Simulation summary

Hf₂O₈SiSn (space group Cmmm, No. 65)
functional: DFT-r2SCAN
transverse elastic wave velocity in the polycrystal: 3.971 km s⁻¹
elastic-constant Debye temperature TD: 590.2 K